Calculated properties

PBEsol run on Pd2S in P63/mmc finished: mean atomic volume = 15.4 Å³ per atom
r2SCAN run on Au2Ta3W3 in R32, (1,1) superlattice finished: mean atomic volume = 16.8 Å³ per atom
SevenNet-0 (machine-learned potential) run on MgSb4Sn2Zn in P2221, (2,2) superlattice finished: mean atomic volume = 34.2 Å³ per atom
PBEsol run on FePd5 in Cmmm finished: mean atomic volume = 14.2 Å³ per atom
r2SCAN run on AuCuHf2Sc4 in Pmmm, (2,2) superlattice finished: mean atomic volume = 20.8 Å³ per atom
r2SCAN run on Nb3Ru2V3 in C2/m, (2,2) superlattice finished: mean atomic volume = 15.0 Å³ per atom
PET-OMat-S (machine-learned potential) run on Cu2GeLa2SiZn4 in Pmm2, (1,1) superlattice finished: mean atomic volume = 18.8 Å³ per atom
PET-MAD-S 1.6 (machine-learned potential) run on BaCa2In2Zn2 in R-3m finished: mean atomic volume = 29.9 Å³ per atom
PET-OMat-S (machine-learned potential) run on FeCo4Pt in Amm2 finished: mean atomic volume = 11.9 Å³ per atom
PBEsol run on TaVMo2Mn2Ge2 in P-4m2, 2 + 2 superlattice finished: mean atomic volume = 13.8 Å³ per atom
PET-OMAD-S (machine-learned potential) run on Au2Cs2SeTe in Amm2, (1,1) superlattice finished: mean atomic volume = 38.2 Å³ per atom
PBEsol run on MoRuSi in Pnma finished: mean atomic volume = 13.8 Å³ per atom